Simulation summary

## AgIn (space group P3m1)
BLYP results
remark: doubtful
DOS near E_F (about ±0.2 eV): 0.394 states/eV per atom
avg. Fermi velocity v_F: 9.630 10⁵ m/s

## damiaoite (PtIn2)
GGA-PBEsol results
DOS near E_F (about ±0.2 eV): 0.379 states/eV per atom
avg. Fermi velocity v_F: 11.39 10⁵ m/s
intraband plasma frequency ω_p (isotropic average): 7.809 eV
direction-averaged ρλ: 9.469 10⁻¹⁶ Ω m²